Calculated properties

When a rutile (110) TiO2/SiO2 SL (3 and 1 cation planes in turn, stress-free, space group Pmma) is calculated with DD-PBE0 on r2SCAN+rVV10 geometries (remark: not checked against measurements; functionals give different space groups), the theoretical bandgap is 2.7 eV.
We ran scalar-relativistic LDA on a pair of neutral Ru and Hg atoms in vacuum (lowest electronic state found, head-on collision, by centre-of-mass energy) (remark: not checked against measurements) and found that its minimum internuclear distance at a collision energy of 1000 eV is 0.742 Å and its minimum internuclear distance at a collision energy of 3000 eV is 0.544 Å.